Al2 P1 Sb1 in P-4m2 was studied in PET-OMat-S (machine-learned potential), where its heat of formation equals -0.3 eV atom⁻¹.
Within GGA-PBE, C1 N1 Zr2 in P3m1 is found to have a heat of formation of -1.4 eV atom⁻¹.